First-principles data

Mo3RuGe4 in R3 by DFT-PBEsol => enthalpy of formation -0.21 eV per atom
SnGeSi14 in F-43m, No. 216, neutral Sn_Si center (next to 3 Si and 1 Sn), 32-atom supercell by mBJ => calculated widest DOS gap near the Fermi level EF 0.559 eV, calculated energy gap between occupied and unoccupied states 0.559 eV
PtNi4 in I4/m, No. 87, neutral H_i center, 30-atom cell, Ni-rich growth conditions by DFT-HSE06 (remark: doubtful: it includes the strain energy of another functional's geometry) => formation energy -0.26 eV
BiSb3S2Te4 in Pm, No. 6 by rev-vdW-DF2 (remark: doubtful: the gap is so narrow that the bands may be inverted) => direction-averaged hole mass mh (harmonic mean) 0.167 m₀
NbRh in P21/m, (110) surface, 9.5 Å film by DFT-r2SCAN => ⟨dNN⟩ 2.575 Å, extent of the slab's atomic coordinates along the surface normal 7.874 Å, minimum nearest-neighbour distance 2.512 Å
Ni2GeS4 in Fd-3m, No. 227 by PET-OMat-S (machine-learned potential) => enthalpy of formation -0.26 eV per atom
NaCl-type ScSe, B_Se center, substituted fraction x = 1/16 by SOGGA11 => density of states within about 0.4 eV of the Fermi energy 0.590 states/eV per atom
Y2AgSn in P4/mmm, Au substituting for Ag, 1 in 8 by DFT-HSE06 => substitution energy -0.85 eV
Rb4KF5 in I4/m, No. 87 by r2SCAN+rVV10 (remark: doubtful: it includes the strain energy of another functional's geometry) => enthalpy of formation -2.93 eV per atom
Mo3VSe8 in Pmm2, No. 25 by HSE03 => density of states within about 0.4 eV of the Fermi energy 0.258 states/eV per atom
La4CSe3 in P2/c, No. 13 by DFT-r2SCAN => density of states within about 0.4 eV of the Fermi energy 0.384 states/eV per atom
WAg(010) slab in Cmme, No. 67, 8.9 Å thick film by SevenNet-0 (machine-learned potential) => surface formation energy 2.07 J/m²
Cs2Pd3S4(110) slab in Fmmm, No. 69, 8.1 Å thick film by DFT-r2SCAN (remark: doubtful: a missing or small moment may come from starting with too little spin, or none) => workfunction 4.26 eV
Rh2NiSn in Fm-3m, No. 225 by optPBE-vdW => calculated bandgap 0.00 eV
CaCoNiGe2 in I-4m2, No. 119 by DFT-HSE06 => density of states within about 0.4 eV of the Fermi energy 0.376 states/eV per atom, spin polarization near the Fermi level -1.72 %, maximum local spin moment 1.835 Bohr magnetons
TiTaNbRu3 in P4mm by DFT-r2SCAN => density of states within about 0.2 eV of the Fermi energy 0.727 states/eV per atom
Co6Ni3Cu in Amm2 by DFT-r2SCAN => enthalpy of formation 0.01 eV per atom
Ti5Ru(110) slab in P4/mmm, No. 123, 4.3 Å thick film by DFT-r2SCAN => calculated bandgap 0.00 eV
R-Nb2O5(010) slab in C2/m, No. 12, 9.6 Å thick film by N12 => CBM depth below vacuum 4.09 eV; vs measured: Nb2O5 (phase not stated): electron affinity 4.25 eV
Y2Pt4Ge3Si in P-4m2, No. 115 by N12 => density of states within about 0.4 eV of the Fermi energy 0.486 states/eV per atom
KLiRhF6(11-20) slab in P312, No. 149, 10.5 Å thick film by DFT-PBEsol => workfunction 6.84 eV
Fe3CoNi, (11-20) surface slab, ca. 7 Å thick, outermost iron exchanged for ruthenium by WC => density of states within about 0.2 eV of the Fermi energy 1.518 states/eV per atom, spin polarization near the Fermi level -9.08 %, maximum local spin moment 2.395 Bohr magnetons
Zr5P2S4 in R-3m, neutral S vacancy (6-fold site), 33-atom cell by DFT (LDA) => density of states within about 0.4 eV of the Fermi energy 0.453 states/eV per atom
La2FeGe4 in Amm2, No. 38 by DFT (LDA) => density of states within about 0.4 eV of the Fermi energy 0.653 states/eV per atom, spin polarization near the Fermi level -22.89 %, maximum local spin moment 1.548 Bohr magnetons